Computed values

Within vdW-DF3-opt1, CsRbHBr [R3m] is found to have a mean atomic volume of 35.0 Å^3/atom. In3Al2PSb4 [R3m] was studied in HSE, where its calculated VBM–CBM gap equals 0.31 eV. Ta₂CSe₂ [R3̄m] was studied in r²SCAN+D3(BJ), where its E_f equals -0.93 eV per atom. Within HSE, NaScSSe [R3m] is found to have a mean atomic volume of 24.0 Å^3/atom. Within PET-OMAD-S (machine-learned potential), ordered Sn₀.₇₅Si₀.₂₅O₂ [Cmmm] is found to have a Hill-averaged shear modulus GH of 102.1 GPa, an aggregate Young's modulus Y (VRH) of 263.0 GPa, a VRH Poisson's ratio of 0.288, a polycrystalline P-wave velocity of 7.292 km s⁻¹, a S-wave velocity of the polycrystalline material of 3.979 km s⁻¹ and an elastic Debye temperature θD of 594.2 K. Within GGA-PBEsol, Ga₂CuIr₂VTi₂ [P4̄m2] is found to have a lowest optical phonon frequency at Γ (imaginary shown as negative) of 80.74 cm^-1. In₂Pt₂Ba [I4/mmm] was studied in HSE12, where its density of states within about 0.2 eV of the Fermi energy equals 0.458 states/eV per atom. Within r²SCAN, Tl₂Se₃ [C2/c] is found to have a ρ_calc of 7.383 g/cm^3, a nearest-neighbor distance averaged over all atoms of 2.710 angstrom, a cell length a of 6.905 angstrom, a cell length b of 12.63 angstrom, a cell parameter along the c axis of 6.959 angstrom and a β (conventional cell) of 106.8 °. beta-SrBr₂ was studied in PET-OMAD-S (machine-learned potential), where its bulk elastic modulus equals 30 GPa. Within r²SCAN+rVV10, Pb₄GeS₄Se [R3m] is found to have a mean atomic volume of 25.4 Å^3/atom. Within GGA-PBEsol, Lu2Sn2O7 [C2/m] is found to have a S-wave velocity of the polycrystalline material of 2.318 km s⁻¹ and an elastic Debye temperature θD of 312.0 K. Within PET-OMAD-S (machine-learned potential), IrRhPt10 [I4/mmm] (-1.5% biaxial strain in the (001) plane) is found to have a lowest optical phonon frequency at Γ (imaginary shown as negative) of 47.63 cm^-1.